Computed values

compound; space group; system; theory; remark; result
GeSi; Fm-3m, cubic; -; PBEsol; -; "density of states within about 0.2 eV of the Fermi energy 0.435 states/eV per atom; Fermi-surface average of v_F 13.89 10⁵ m/s; isotropic shear modulus μ (Hill approximation) 28.89 GPa; Young's modulus (Voigt–Reuss–Hill average) 78.47 GPa; C11 192.8 GPa; C12 42.02 GPa"
tetragonal MgF2; -; -2.4% (001) biaxial strain; PBEsol; -; "strain energy E_s 8.613 meV per atom; average in-plane stress (σ_xx + σ_yy)/2 (tensile > 0) -4.860 GPa"
Mg10TlIn; C2, monoclinic; -3.6% (001) biaxial strain; PBEsol; doubtful; strain energy E_s 13.15 meV per atom
BaPbCuO3; Imm2, orthorhombic; under an applied pressure of 2.5 GPa; PBEsol; -; density of states within about 0.2 eV of the Fermi energy 0.120 states/eV per atom
LaCo2GeSi; I4mm; -2.25% biaxial strain in the (110) plane; PBE; -; out-of-plane strain ε_⊥ for the (110) orientation 2.080 %
Li6CuGa; P-6m2; -; r2SCAN+D3(BJ); doubtful: it includes the strain energy of another functional's geometry; ΔE_f -0.1 eV/atom
Ca4GdB3O10; Cm, monoclinic; -; PBE+U; -; net magnetic moment μ 0.4 μB per atom
PbFCl; P6_3/mmc, hexagonal; under uniaxial strain of -1% in the [0001] direction; PBE; -; strain averaged over the two transverse directions 0.173 %